{"formula": "SnGe2S2O4", "sg": "P1", "xc": "PBE+U", "volume [Å3/atom]": 18.3}
{"formula": "Ge₂BiSbTe₅", "sg": "Cm", "xc": "DFT-PBEsol", "remark": "doubtful: the gap is so narrow that the bands may be crossed or inverted", "calculated Eg [eV]": 0.12}